| crystal | symmetry | case | method | remark | result |
|---|---|---|---|---|---|
| a-In–Ga–Zn–O with cation ratio In:Ga:Zn = 5:1:6 | - | O atom (bonded to 2 Ga and 1 Zn at 1.83 to 1.95 Å), quenched, defect-free, sample ID 2 | r2SCAN | such values missed their lab check; a learned potential made the glass | nuclear quadrupole coupling constant C_Q of ¹⁷O 4.90 MHz; asymmetry ηQ of the quadrupole coupling tensor 0.19 |
| a-Al₂O₃ with OH coverage of 7.2 nm⁻² | - | surface Al atom (bonded to 4 O, and to F of the adsorbate; 2.4 Å below the adsorbate-free surface's top heavy atom) beside intact adsorbed MoF6, surface coverage 0.90 nm⁻² | PBEsol ΔSCF on r2SCAN+rVV10 geometries | its lab check passed, but had no case like this; one small patch, and a learned potential made the glass; the surface is metastable, as it has a lower form; includes a rearrangement of the slab; its calibration, in a metal, may not carry over; at best metastable, as a reacted form is lower; a bond of the surface opens | Al 2p3/2 binding energy (referenced to the vacuum level of the adsorbate-free surface, calibrated to one measured line) 79.88 eV |
| a-In–Ga–Zn–O with cation ratio In:Ga:Zn = 3:2:1 | - | Ga atom (bonded to 6 O; 2.38 Å from the defect) at interstitial H (charge -1; as a hydroxyl; nearest metals Ga at 2.4 Å, Zn at 2.6 Å, In at 2.7 Å, Ga at 2.8 Å and In at 2.9 Å) | r2SCAN | not checked against measurements; a learned potential made the glass; it may ionize in a larger cell; metals trap two of the electrons, and in HSE06 such forms are almost never as stable as charge +1; without the cell's charged background, about 0.2 eV higher per unit of positive charge; with the core hole its sign may differ | initial-state Ga 1s core-level binding energy shift relative to the Ga average in the defect-free film -0.03 eV; initial-state chemical shift of the Ga 1s XPS binding energy from the same atom's defect-free value 0.24 eV |
| Ru(PhEt)(chd) adsorbed on Ru(0001) precovered with 7.5 NH per nm² | - | 1.59 nm² cell, PhEt: ethylbenzene, chd: 1,3-cyclohexadiene | RPBE//rev-vdW-DF2 | the same calculation in rev-vdW-DF2 missed its lab check on clean surfaces; it binds differently on the clean surface | ΔΔE_ads vs. clean surface (positive = weaker binding) -0.04 eV |
| amorphous InGaZnO4 (cooled at 270 K/ps) | - | O atom (bonded to 2 In and 1 Ga; 2.55 Å from the defect) at an O vacancy holding one H (charge +1; as H on metal; the missing O was bonded to 2 In and 2 Ga; nearest metals Ga at 1.9 Å, In at 2.2 Å, Ga at 2.6 Å, In at 2.8 Å and In at 3.5 Å) | HSE06 on r2SCAN geometries | such values missed their lab check; a learned potential made the glass | nuclear quadrupole coupling constant C_Q of ¹⁷O 4.95 MHz |
| tetragonal Pd₅HgP | No. 123 | crystal structure from r2SCAN | r2SCAN with spin–orbit coupling | - | resistivity–mean free path product for transport along a, constant-λ approximation 14.7 ×10⁻¹⁶ Ω m²; (ρ₀λ)_c, constant mean free path 12.9 ×10⁻¹⁶ Ω m²; product of bulk resistivity and electron mean free path ρ0λ (constant λ, conductivity averaged over directions) 14.0 ×10⁻¹⁶ Ω m² |
| the gas-phase protolysis SiH2Cl2 + H2O2 → SiHCl2OOH + H2 | - | - | ωB97X-D3(BJ) | - | reaction entropy ΔSr (298 K, 1 bar) -36.8 J/(mol K); zero-point energy correction to the reaction enthalpy -17.5 kJ/mol |
| a 5-atom Pd cluster on bare β-Mo2N(001) | - | unreacted with the surface | RPBE | the same calculation in r2SCAN+rVV10 missed its lab check | energy of the heaped or upright form less the flat-lying form 1.95 eV |
| wurtzite Al0.75Sc0.25N with Lu on 12.5% of the cation sites | - | stress-free, one quasi-random Al30Sc12Lu6N48 cell | LDA | - | piezoelectrically stiffened longitudinal sound velocity along the c axis 7.38 km/s |
| Hf(NEtMe)4 adsorbed on α-quartz SiO2(0001) with 9.7 geminal silanols per nm² | - | coverage 0.70 × 10¹⁴ cm⁻², molecular state | r2SCAN+rVV10 | at best metastable, as a reacted form is lower in r2SCAN+rVV10 | adsorption-induced deformation energy of the surface 0.01 eV; deformation energy of the adsorbate 0.07 eV; adsorbate-surface interaction energy relative to the deformed fragments -0.90 eV; dispersion component of the adsorption energy from the nonlocal correlation functional -0.65 eV |
| clean (110) surface of tungsten | - | surface W atom (bonded to 10 W, and to 2 C and Ru of the adsorbate; 0.1 Å below the adsorbate-free surface's top heavy atom) beside reacted tricarbonyl(1,3-cyclohexadiene)ruthenium (split into C8H8O2Ru (on W) and CO (on W)), surface coverage 0.88 nm⁻² | RPBE ΔSCF on r2SCAN+rVV10 geometries | its lab check passed, but had no case like this; other products may be lower | W 4f7/2 binding energy (referenced to the Fermi level, calibrated to one measured line) 31.17 eV; W 4f7/2 relative binding energy (substrate line set to zero) -0.22 eV |
| bare Si(100) in the p(2×2) buckled-dimer reconstruction | - | I atom (bonded to Si of the surface; one of 2 alike) of reacted SiI4 (split into I2Si (on Si) and 2 × I (on Si)), surface coverage 0.85 nm⁻² | r2SCAN ΔSCF on r2SCAN+rVV10 geometries | not checked against measurements; other products may be lower | I 3d5/2 binding energy shift relative to I bonded to Si in gas-phase SiI₄ -2.03 eV; I 3d5/2 BE shift, initial-state part (reference: I bonded to Si in gas-phase SiI₄) -0.26 eV; final-state component ΔE_final of the I 3d5/2 shift from I bonded to Si in SiI₄ gas -1.77 eV |
| reaction TiCl₄(g) + Si₂H₆(g) → Ti(SiH₃)Cl₃(g) + SiH₃Cl(g) | - | - | transition-state theory with Eckart tunneling on r2SCAN-D4//ωB97X-D3(BJ) | not checked against measurements | base-10 logarithm of the limiting high-pressure rate constant k∞ in cm³ molecule⁻¹ s⁻¹ at 100 °C -38.3; base-10 logarithm of the limiting high-pressure rate constant k∞ in cm³ molecule⁻¹ s⁻¹ at 200 °C -33.2; base-10 logarithm of the limiting high-pressure rate constant k∞ in cm³ molecule⁻¹ s⁻¹ at 300 °C -29.8; base-10 logarithm of the limiting high-pressure rate constant k∞ in cm³ molecule⁻¹ s⁻¹ at 400 °C -27.4 |
| wurtzite AlN | No. 186 | C in an interstitial position, charge +2, C3v symmetry, atom: the defect's C, with 1 N and 1 Al as neighbours | r2SCAN | - | bond angle θ(N-C-Al) 180 deg |
| hexagonal Pd₂Si | No. 189 | neutral vacant Si site, most stable Si vacancy, Si chemical potential set to that of the pure element | r2SCAN | not checked against measurements | energy of formation 2.32 eV |
| amorphous In-Ga-Zn oxide (In:Ga:Zn = 1:4:1) | - | In atom (bonded to 4 O at 2.07 to 2.16 Å), defect-free, quenched sample 2 | r2SCAN | such values missed their lab check, which had only other elements; a learned potential made the glass | C_Q (e²qQ/h) of ¹¹⁵In 200 MHz; asymmetry ηQ of the quadrupole coupling tensor 0.62 |
| gas-phase reaction cyclo[C(CH3)(SiH3)CHCHCHCH] → cyclo[C(CH2)CHCHCHCH] + SiH4 | - | - | PBE0-D3(BJ) | - | magnitude of the imaginary frequency at the transition state 775 cm^-1; length of the breaking C-H bond in the transition state 1.323 Å; length of the breaking Si-C bond in the transition state 2.509 Å; dTS(Si-H), forming bond 1.635 Å |
| a-In–Ga–Zn–O with cation ratio In:Ga:Zn = 1:3:2 | - | O atom (bonded to 2 Ga and 1 Zn at 1.85 to 1.92 Å) (the 3rd highest in coupling of 3 such), quenched, defect-free, sample ID 7 | r2SCAN with semicore states | such values missed their lab check; a learned potential made the glass | nuclear quadrupole coupling constant C_Q of ¹⁷O 3.93 MHz |
| a free-standing (-111) film of 6 cation layers cut from monoclinic (P21/c) HfO2 | - | bare, doped with 1 Ba for Hf and 1 O vacancy per 44 Å² cell, dopants in the second cation layer | r2SCAN on r2SCAN+rVV10 geometries | the same calculation in r2SCAN+rVV10 missed its lab check | segregation energy from the film's middle (negative if favorable) -0.324 eV per Ba |
| diamond-cubic Ge | Fd-3m | Ca on Ge's site, charge -2, Ca relaxed off the site, like an interstitial beside a vacancy, no free-carrier scattering, 1e20 defects/cm³ | HSE06 (partly with r2SCAN force constants) + T-matrix and Boltzmann transport | the same calculation in r2SCAN missed its lab check on dopants that give free carriers; from a small supercell, whose images affect the defect strongly | lattice thermal conductivity at 300 K with a boundary scattering length of 20 nm 5.48 W/(m K); lattice thermal conductivity at 300 K with a boundary scattering length of 100 nm 8.94 W/(m K); lattice thermal conductivity at 300 K with a boundary scattering length of 1000 nm 13.4 W/(m K) |
| perovskite SrTiO₃ with 1 Ti replaced by Zr in a supercell of 4 formula units | - | pseudomorphic (001) layer, equibiaxial strain 0%, crystal symmetry P1, pseudocubic axis convention a ≤ b | LDA | the same calculation in PBEsol on the r2SCAN+rVV10 structure missed its lab check; for one orientation of the dopants; its symmetry isn't settled | ε∞,aa 5.64; clamped-ion permittivity along the b axis 5.67; high-frequency dielectric constant along c 5.58 |
| gas-phase reaction Rh(Me-amd)(cod) → Rh(cod) + Me-amd | - | Me-amd: N,N'-dimethylacetamidinato, cod: 1,5-cyclooctadiene | a collision-limit estimate on ωB97M-V//PBE0-D3(BJ) | not checked against measurements; unsure, as CCSD(T) disagrees | log10 of the upper-bound first-order rate constant (s⁻¹) in the high-pressure limit at 200 °C -20.3; log10 of the upper-bound first-order rate constant (s⁻¹) in the high-pressure limit at 300 °C -13.1; log10 of the upper-bound first-order rate constant (s⁻¹) in the high-pressure limit at 400 °C -8.1 |
| β-Si₃N₄(0001) (NH₂: 6.0 nm⁻², NH: 6.0 nm⁻²) | - | band of the rock of CH3 bonded to N (mixed with the antisymmetric deformation of CH3 bonded to N; the highest in wavenumber of 4 such; one mode per cell) at the reacting site after the step N-H* + SiMe2(NMe2)2 → N-SiMe2(NMe2)* + HNMe2, 1.5 nm² surface cell | rev-vdW-DF2 | not checked against measurements; the product may have lower forms | infrared intensity per cell for polarization perpendicular to the surface 9.8 km/mol |
| one Ru atom on free-standing monolayer 1H-MoS₂ with one S vacancy in the top face, under 4% biaxial tensile strain | - | at the transition state for crossing the sheet | r2SCAN+rVV10 | - | z − z_mid, with z_mid the mid-plane of the sheet -1.58 Å; Bader effective charge of Ru, positive for electron loss 0.13 e; Hirshfeld magnetic moment of Ru 0.57 Bohr magnetons; total spin magnetic moment 2 Bohr magnetons; shortest Ru–S distance d_min 2.17 Å; shortest Ru–Mo distance d_min 2.47 Å |
| Si₀.₅Ge₀.₅(100)-(2×1), with one H on each dimer atom | - | etch step (*Ge)2(*SiH)GeH + HCl(g) → (*Ge)2GeHCl + *SiH2 (HCl breaking the Ge-Si dimer bond), 1.22 nm² supercell | r2SCAN+rVV10 | one random arrangement of the alloy | product-state length of the new Ge-Cl bond 2.18 Å; product-state length of the new Si-H bond 1.48 Å |
| gas-phase dissociative electron attachment e⁻ + GeCl3(dmae) → GeCl3⁻ + dmae | - | dmae: 2-dimethylaminoethoxo | ωB97M-V//ωB97X-D3(BJ) | not checked against measurements | thermodynamic threshold energy at 0 K -0.11 eV |
| antipolar o-HfO₂ (Pbca) with Si substituted at 3.12% of the cation sites | - | cell and ions relaxed to zero stress, single Hf₃₁SiO₆₄ SQS cell | r2SCAN+rVV10 | not checked against measurements | relative energy with respect to the ferroelectric Pca2_1 phase -6.7 meV per formula unit |
| clean (100)-oriented MgO surface | - | Al atom (bonded to 3 Cl, and to O of the surface) of intact adsorbed AlCl3, surface coverage 0.71 nm⁻² | PBEsol ΔSCF on r2SCAN+rVV10 geometries | its lab check passed, but had no case like this; its calibration, in a metal, may not carry over | Al 2p3/2 binding energy (referenced to the vacuum level of the adsorbate-free surface, calibrated to one measured line) 79.09 eV |
| SiMe2(NMe2)2 adsorbed on a free monolayer of h-BN | - | coverage 0.74 × 10¹⁴ cm⁻², molecular state | RPBE-D3//r2SCAN+rVV10 | not checked against measurements | electronic adsorption energy ΔE_ads, exothermic negative -0.49 eV |
| an isolated pair of neutral H and K atoms | - | lowest electronic state found | scalar-relativistic r2SCAN | - | HOMO energy at 1.2 Å -3.06 eV; HOMO energy at 1.3 Å -3.18 eV; HOMO energy at 1.4 Å -3.28 eV; HOMO energy at 1.5 Å -3.37 eV; HOMO energy at 1.6 Å -3.43 eV; HOMO energy at 1.8 Å -3.48 eV |
| ferroelectric LiTaO₃ | - | substitutional Zn impurity at the Ta site | r2SCAN with HSE06 band edges + a polaron self-interaction correction | the host's gap is unsure; the carriers probably lie mostly on the host's atoms | ε(2−/3−) − Ev 1.68 eV; Ec − ε(2−/3−) 3.76 eV |
| Si (Fd-3m) with Al on 3.12% of the Si sites (1.5×10²¹ cm⁻³) | - | periodic array of neutral dopants, at the undoped r2SCAN lattice, no spin-orbit coupling | LAK on r2SCAN geometries | not checked against measurements | ΔE_VBM (doped minus undoped, host cores aligned) 0.213 eV; unfolded spectral weight of the valence band maximum 92 %; Al-projected weight of the valence-band edge 5.4 %; energy shift of the bottom of the conduction band on doping, with the cores of the host atoms lined up 0.106 eV; unfolded weight at the conduction band edge Ec 98 %; Al character of the CBM 2.0 % |